DFT results

When the Mn_Ti defect in anatase TiO2 (N↑ − N↓ equivalent to 3 μB at q = 0 and 4 μB at q = -1) is calculated with r2SCAN meta-GGA (remark: such energies were too low in their lab check), the vertical optical ionization energy, electron to the conduction band, initial charge state -1 is 1.28 eV.
When the Ni_i defect in α-Al2O3 (R-3c) (N↑ − N↓ equivalent to 1 μB at q = -1 and 0 μB at q = -2) is calculated with DD-r2SCAN (remark: one charge is never the lowest (negative U); such values missed their lab check), the vertical optical ionization energy, electron to the conduction band, initial charge state -2 is 4.00 eV and the Eem^vert (h⁺ capture, initial q = -2) is 6.15 eV.
When the (v_O + Al_Hf) complex in m-HfO2 (O site with Hf coordination number 4 and average bond distance 2.20 Å, supercell moment 0 μB for charge -1, 1 μB for charge -2) is calculated with HSE06 hybrid DFT (remark: the pair isn't bound at some charges; such energies were too low in their lab check), the vertical optical ionization energy, electron to the conduction band, initial charge state -2 is 0.98 eV.